Calculated properties

surface formed by adsorbing HBr on bare InP(110) at an areal density of 4.1 nm⁻², removal of one surface atom as PBr3(g), simulation cell with a 1.47 nm² cross-section parallel to the surface / RPBE//r2SCAN+rVV10 (remark: not checked against measurements; an upper bound) / minimum removal energy over the sites sampled, any ligands coming from the surface: 3.72 eV
aminated m-HfO2(001) (initially 3.8 μ-NH2 nm⁻² and 3.8 μ-OH nm⁻²) at an adsorbed HCl coverage of 3.8 nm⁻², removal of one surface atom as H2O(g), simulation cell with a 1.05 nm² cross-section parallel to the surface / RPBE//r2SCAN+rVV10 (remark: not checked against measurements; a rebuilt layer, which a real surface needn't reach; an upper bound; the starting surface has a lower form) / minimum removal energy over the sites sampled, any ligands coming from the surface: 1.43 eV
initially clean Ag(100) after adsorption of 0.8 Br atoms per nm², removal of one surface atom as AgBr(g), simulation cell with a 1.33 nm² cross-section parallel to the surface / r2SCAN+rVV10 (remark: not checked against measurements; an upper bound) / minimum removal energy over the sites sampled, any ligands coming from the surface: 3.90 eV
initially clean Pt(111) after adsorption of 15.0 H atoms per nm², removal of one surface atom as PtH(g), simulation cell with a 0.80 nm² cross-section parallel to the surface / rev-vdW-DF2//r2SCAN+rVV10 (remark: not checked against measurements; a rebuilt layer, which a real surface needn't reach; an upper bound) / minimum removal energy over the sites sampled, any ligands coming from the surface: 5.86 eV
initially clean Ni(110) after adsorption of 2.9 H atoms per nm², removal of one surface atom as Ni(g), simulation cell with a 0.68 nm² cross-section parallel to the surface / RPBE//r2SCAN+rVV10 (remark: not checked against measurements; an upper bound; its electronic state is in doubt) / minimum removal energy over the sites sampled, any ligands coming from the surface: 4.43 eV
Si(111), with one H on each top Si atom, after adsorbing 5.2 HF per nm², removal of one surface atom as SiF3(g), 1.15 nm² cell / RPBE//r2SCAN+rVV10 (remark: not checked against measurements; a rebuilt layer, which a real surface needn't reach; an upper bound) / minimum removal energy over the sites sampled, any ligands coming from the surface: 2.89 eV
Ge(100)-p(2×2) + 15.6 F/nm², adsorbed on the bare buckled-dimer surface, removal of one surface atom as GeF4(g), simulation cell with a 1.28 nm² cross-section parallel to the surface / RPBE//r2SCAN+rVV10 (remark: not checked against measurements; a rebuilt layer, which a real surface needn't reach; an upper bound) / minimum removal energy over the sites sampled, any ligands coming from the surface: 0.01 eV
bare RuAl(110) following chlorine adsorption, 4.0 × 10¹⁴ cm⁻² Cl added, removal of one surface atom as AlCl3(g), simulation cell with a 1.00 nm² cross-section parallel to the surface / r2SCAN+rVV10 (remark: not checked against measurements; an upper bound; r2SCAN+rVV10's magnetism here may be an artefact) / minimum removal energy over the sites sampled, any ligands coming from the surface: 4.82 eV
hydroxylated rutile SnO2(110), with 4.7 terminal OH and 4.7 bridging OH per nm², after replacing 9.3 OH per nm² by Cl, removal of one surface atom as SnCl4(g), simulation cell with a 1.29 nm² cross-section parallel to the surface / rev-vdW-DF2//r2SCAN+rVV10 (remark: not checked against measurements; an upper bound; sensitive to the slab's thickness) / minimum removal energy over the sites sampled, any ligands coming from the surface: 3.83 eV
fluorinated TiO2(110) (rutile, rearranged, with terminal F and μ-F) + 5.2 adsorbed HF per nm², removal of one surface atom as H2O(g), simulation cell with a 1.15 nm² cross-section parallel to the surface / RPBE//r2SCAN+rVV10 (remark: not checked against measurements; a rebuilt layer, which a real surface needn't reach; an upper bound; sensitive to the slab's thickness) / minimum removal energy over the sites sampled, any ligands coming from the surface: 0.49 eV
Mo(110), with half a layer of O in threefold hollows (2×1), after adsorbing 3.6 Cl per nm², removal of one surface atom as Mo(g), 1.12 nm² cell / rev-vdW-DF2//r2SCAN+rVV10 (remark: not checked against measurements; a rebuilt layer, which a real surface needn't reach; an upper bound) / minimum removal energy over the sites sampled, any ligands coming from the surface: 7.41 eV
(-111) surface of monoclinic ZrO2, bare at first, then loaded with 10.5 HBr per nm², removal of one surface atom as ZrBr4(g), simulation cell with a 1.33 nm² cross-section parallel to the surface / HSE06//r2SCAN+rVV10 (remark: not checked against measurements; a rebuilt layer, which a real surface needn't reach; an upper bound) / minimum removal energy over the sites sampled, any ligands coming from the surface: 0.48 eV
initially bare MgO(100), after replacing 0.7 O per nm² by 2 Br each, removal of one surface atom as MgBr2(g), 1.41 nm² cell / r2SCAN+rVV10 (remark: not checked against measurements; an upper bound) / minimum removal energy over the sites sampled, any ligands coming from the surface: 5.78 eV
2×1 dimer-reconstructed (100) face of Si0.5Ge0.5, with one H bonded to each dimer atom, once it has adsorbed 13.1 × 10¹⁴ O cm⁻², removal of one surface atom as SiH(g), simulation cell with a 1.23 nm² cross-section parallel to the surface / rev-vdW-DF2//r2SCAN+rVV10 (remark: not checked against measurements; a rebuilt layer, which a real surface needn't reach; an upper bound; one random arrangement of the alloy) / minimum removal energy over the sites sampled, any ligands coming from the surface: 5.48 eV
initially bare amorphous-phase InGaZnO4 after a surface uptake of 15.5 × 10¹⁴ H atoms/cm², removal of one surface atom as H2O(g), simulation cell with a 1.16 nm² cross-section parallel to the surface / RPBE//r2SCAN+rVV10 (remark: not checked against measurements; a rebuilt layer, which a real surface needn't reach; an upper bound; electrons probably enter the slab's conduction band, so it's sensitive to the cell and method; one patch of a glass that a learned potential made) / minimum removal energy over the sites sampled, any ligands coming from the surface: 0.76 eV
AlN(10-10), with one OH on each top Al and one H on each top N, after adsorbing 2.2 HCl per nm², removal of one surface atom as NH3(g), simulation cell with a 0.93 nm² cross-section parallel to the surface / r2SCAN+rVV10 (remark: not checked against measurements; a rebuilt layer, which a real surface needn't reach; an upper bound; the starting surface has a lower form) / minimum removal energy over the sites sampled, any ligands coming from the surface: 2.28 eV
TiN(111), with a full layer of O in the places of the next N, after adsorbing 3.2 F per nm², removal of one surface atom as TiF(g), 0.93 nm² cell / RPBE//r2SCAN+rVV10 (remark: not checked against measurements; a rebuilt layer, which a real surface needn't reach; an upper bound) / minimum removal energy over the sites sampled, any ligands coming from the surface: 7.20 eV
(10-10)-oriented wurtzite ZnO with 6.0 HCl/nm² adsorbed on a previously adsorbate-free surface, removal of one surface atom as ZnCl2(g), simulation cell with a 1.34 nm² cross-section parallel to the surface / HSE06//r2SCAN+rVV10 (remark: not checked against measurements; an upper bound) / minimum removal energy over the sites sampled, any ligands coming from the surface: 1.36 eV
restructured β-Ga2O3(010) surface, fluorinated with terminal and bridge-bonded F, onto which 5.8 HF per nm² have been adsorbed, removal of one surface atom as H2O(g), simulation cell with a 1.37 nm² cross-section parallel to the surface / r2SCAN+rVV10 (remark: not checked against measurements; a rebuilt layer, which a real surface needn't reach; an upper bound) / minimum removal energy over the sites sampled, any ligands coming from the surface: 1.42 eV
initially clean Rh(100) after adsorption of 10.5 O atoms per nm², removal of one surface atom as RhO2(g), simulation cell with a 1.15 nm² cross-section parallel to the surface / rev-vdW-DF2//r2SCAN+rVV10 (remark: not checked against measurements; a rebuilt layer, which a real surface needn't reach; an upper bound; r2SCAN+rVV10's magnetism here may be an artefact) / minimum removal energy over the sites sampled, any ligands coming from the surface: 5.64 eV
GaN(0001), with OH on three in four of the top Ga atoms and H2O on the rest, after adsorbing 5.7 HCl per nm², removal of one surface atom as NH3(g), 1.05 nm² cell / HSE06//r2SCAN+rVV10 (remark: not checked against measurements; a rebuilt layer, which a real surface needn't reach; an upper bound; the polar slab has an unscreened field; the starting surface has a lower form) / minimum removal energy over the sites sampled, any ligands coming from the surface: 0.95 eV
α-quartz SiO2(0001) surface bearing 9.7 geminal silanols per nm², with 3.5 OH per nm² then replaced by F, removal of one surface atom as SiF4(g), simulation cell with a 1.44 nm² cross-section parallel to the surface / r2SCAN+rVV10 (remark: not checked against measurements; an upper bound) / minimum removal energy over the sites sampled, any ligands coming from the surface: 8.19 eV
rearranged form of bare C54-TiSi2(001), after adsorbing 23.0 H per nm², removal of one surface atom as Ti(g), simulation cell with a 1.57 nm² cross-section parallel to the surface / rev-vdW-DF2//r2SCAN+rVV10 (remark: not checked against measurements; a rebuilt layer, which a real surface needn't reach; an upper bound) / minimum removal energy over the sites sampled, any ligands coming from the surface: 7.22 eV
initially clean W(110) after adsorption of 10.6 F atoms per nm², removal of one surface atom as W(g), simulation cell with a 0.85 nm² cross-section parallel to the surface / RPBE//r2SCAN+rVV10 (remark: not checked against measurements; an upper bound) / minimum removal energy over the sites sampled, any ligands coming from the surface: 7.61 eV